Computed values

Compound & Symmetry & Theory & Remark & Cell volume per atom [A^3/atom] \\
\hline
As2BiPd7 & Fmmm & MACE-MPA-0 (machine-learned potential) & - & 17.6 \\
BaCoO8V2 & P-3 & SevenNet-l3i5 (machine-learned potential) & - & 15.6 \\
ordered GeSe0.5Te0.5 & Pmc21 & rev-vdW-DF2 & - & 25.9 \\
AsAu3CsRb2Sb & R3m & r2SCAN & - & 33.1 \\
Se3Sn2 & Pnma & r2SCAN & - & 28.2 \\
B2GaMn2 & Cmmm & PBEsol & - & 9.1 \\
Ga4TeS3 & Cm & HSE06+D3 & - & 25.0 \\
BIr6Sc2 & Fm-3m & r2SCAN & - & 14.3 \\
CoMo2Ti3 & P4/mmm & PBEsol & - & 14.4 \\
Al6Co3Ir3Ta4 & Fmm2 & PET-OMat-S (machine-learned potential) & - & 14.7 \\
Cr2V & Cmcm & PET-OMat-S (machine-learned potential) & - & 12.1 \\
O6SnSrTe & P312 & PBEsol & - & 14.6 \\
Cu5Al4 & I4/mmm & PBEsol & - & 12.8 \\
Se6TaZr2 & R-3 & r2SCAN+D3(BJ) & - & 24.1 \\
Al3Cu2Ni & P4/mmm & r2SCAN & - & 12.5 \\
KNa2Au3As2 & R-3m & LDA & - & 22.3 \\
ordered Pd3PtZn0.5Cd1.5 & I4mm & r2SCAN & - & 15.8 \\
Ge3MoNb4 & I4/mcm & SevenNet-0 (machine-learned potential) & - & 16.7 \\
Hg3Rb2S8Sn2 & P-1 & HSE06 & doubtful: it relaxed to a cell whose proportions differ from the given one's by over 8% & 31.5 \\
Al2Fe9In10 & C2 & r2SCAN & - & 17.2 \\
Au3La4Li & Pmm2 & PET-OMat-S (machine-learned potential) & - & 28.2 \\
Ag2CdGeSe2Te2 & Fmm2 & r2SCAN & - & 29.3 \\
In3Ni5Sn2 & Cmcm & PET-OMat-S (machine-learned potential) & - & 16.4 \\
RuTa3W2 & P4/mmm & PET-OMat-S (machine-learned potential) & - & 16.7 \\
Ga2Al3InN6 & P1 & MACE-MPA-0+D3(BJ) (machine-learned potential) & - & 11.5 \\
GePb2Se2Te & C2/m & r2SCAN & - & 28.5 \\
AlBBi2Ga4N4 & Cm & PBEsol & - & 16.1 \\
Zr4CrZn3 & P4/mmm & MACE-MPA-0 (machine-learned potential) & - & 18.3 \\
GaO3Ti & R3c & MACE-MPA-0 (machine-learned potential) & - & 10.6 \\
Co2In2SnBi & Cm & PET-OMat-S (machine-learned potential) & - & 20.8 \\
RuAsS & P21 & HSE06 & - & 15.9 \\
NbPdSi & Pnma & r2SCAN & - & 15.1 \\